Calculated properties

α-B (R-3m) (-1.5% uniaxial strain along [11-20]) was studied in r²SCAN, where its frequency of the lowest Γ-point optical mode (negative values denote imaginary frequencies) equals 488.8 cm^-1, its average lattice thermal conductivity at 300 K equals 122.6 W m⁻¹ K⁻¹, its basal-plane (⊥ c) lattice thermal conductivity at T = 300 K equals 95.25 W m⁻¹ K⁻¹, its lattice thermal conductivity κ<sub>L</sub> along c at 300 K equals 177.3 W m⁻¹ K⁻¹ and its mean phonon thermal conductivity κ<sub>ph</sub> at 300 K, excluding phonon-isotope scattering equals 142.8 W m⁻¹ K⁻¹. In the lab, unstrained B (phase not stated) shows a thermal conductivity of 27 W/(m K) (300 K). In the lab, unstrained B (β, R-3m) shows a thermal conductivity of 0.27 W/(cm K) (single crystal, 290 K, averaged over crystal directions).